## Hf₂Rh [Fd3̄m], Zr on the Hf site (ZrHf) (6-fold site), site fraction 1/16
r2SCAN meta-GGA results
electronic density of states near the Fermi level (within about 0.4 eV): 0.798 states/eV per atom